Computed values

crystal, method, remark, result
single Cu atom adsorbed at the B step edge (triangular microfacet) of Ru(0001), transition-state theory on RPBE with PBEsol's prefactor, the same calculation in r2SCAN+rVV10 missed its lab check on barriers, rate per path of hopping on the terrace (25 °C) 3.3e+10 s⁻¹; rate per path of hopping on the terrace (100 °C) 7.6e+10 s⁻¹
isolated Rh adatom on Cu(111) at an A step (square microfacet), transition-state theory on RPBE with r²SCAN+rVV10's prefactor, "the same calculation in r2SCAN+rVV10 missed its lab check on barriers; the adatom is metastable, as it's lower once it enters or rearranges the surface", rate per path of hopping on the terrace (25 °C) 6.1e+10 s⁻¹
"a single Ir adatom at an A step (with a square microfacet), with Sn in every second site of its edge, of Ir(111)", transition-state theory on r²SCAN+rVV10, "this method missed its lab check on barriers; the adatom is metastable, as it's lower once it enters or rearranges the surface; the added element's arrangement is assumed", rate per path of hopping on the terrace (25 °C) 8e+06 s⁻¹; rate per path of hopping on the terrace (100 °C) 1e+08 s⁻¹; rate per path of hopping on the terrace (250 °C) 1.8e+09 s⁻¹; rate per path of hopping on the terrace (400 °C) 8.7e+09 s⁻¹
one adsorbed Rh atom at an A-type step (square microfacet) of Rh(111) with an alternating Rh–Ag step edge, transition-state theory on PBEsol, "the same calculation in r2SCAN+rVV10 missed its lab check on barriers; the adatom is metastable, as it's lower once it enters or rearranges the surface; the added element's arrangement is assumed", rate per path of hopping on the terrace (25 °C) 7.8e+08 s⁻¹; rate per path of hopping on the terrace (100 °C) 3.9e+09 s⁻¹; rate per path of hopping on the terrace (250 °C) 2.5e+10 s⁻¹; rate per path of hopping on the terrace (400 °C) 6.9e+10 s⁻¹
isolated Au adatom on Co(0001) at an A step (square microfacet), transition-state theory on r²SCAN+rVV10 with RPBE's prefactor, this method missed its lab check on barriers, rate per path of hopping on the terrace (25 °C) 1.5e+10 s⁻¹; rate per path of hopping on the terrace (100 °C) 3.4e+10 s⁻¹
single Ru atom adsorbed at the B step edge (triangular microfacet) of Ni(111), transition-state theory on RPBE, "the same calculation in r2SCAN+rVV10 missed its lab check on barriers; the adatom is metastable, as it's lower once it enters or rearranges the surface", rate per path of hopping on the terrace (25 °C) 8.5e+10 s⁻¹
"a single Mo adatom at a close-packed step, with Zn in every second site of its edge, of Mo(110)", transition-state theory on RPBE with r²SCAN+rVV10's prefactor, "the same calculation in r2SCAN+rVV10 missed its lab check on barriers; the adatom is metastable, as it's lower once it enters or rearranges the surface; the added element's arrangement is assumed", rate per path of hopping on the terrace (25 °C) 410 s⁻¹; rate per path of hopping on the terrace (100 °C) 36000 s⁻¹; rate per path of hopping on the terrace (250 °C) 5.9e+06 s⁻¹; rate per path of hopping on the terrace (400 °C) 1e+08 s⁻¹
one adsorbed Al atom at an A-type step (square microfacet) of Al(111) with an alternating Al–Si step edge, transition-state theory on r²SCAN+rVV10, "this method missed its lab check on barriers; the adatom is metastable, as it's lower once it enters or rearranges the surface; the added element's arrangement is assumed; only a scale, as the barrier is under 3 kT", rate per path of hopping on the terrace (25 °C) 4.7e+11 s⁻¹; rate per path of hopping on the terrace (100 °C) 7e+11 s⁻¹; rate per path of hopping on the terrace (250 °C) 1.1e+12 s⁻¹; rate per path of hopping on the terrace (400 °C) 1.4e+12 s⁻¹
isolated Ru adatom on Pt(111) at an A step (square microfacet), transition-state theory on PBEsol, "the same calculation in r2SCAN+rVV10 missed its lab check on barriers; the adatom is metastable, as it's lower once it enters or rearranges the surface", rate per path of hopping on the terrace (25 °C) 1.6e+09 s⁻¹; rate per path of hopping on the terrace (100 °C) 7.2e+09 s⁻¹; rate per path of hopping on the terrace (250 °C) 4e+10 s⁻¹; rate per path of hopping on the terrace (400 °C) 1e+11 s⁻¹
a single Ag adatom at a close-packed step of W(110), transition-state theory on r²SCAN+rVV10, this method missed its lab check on barriers; the slab's magnetism may be an artefact, rate per path of hopping on the terrace (25 °C) 3.7e+08 s⁻¹; rate per path of hopping on the terrace (100 °C) 1.8e+09 s⁻¹; rate per path of hopping on the terrace (250 °C) 1.1e+10 s⁻¹; rate per path of hopping on the terrace (400 °C) 2.9e+10 s⁻¹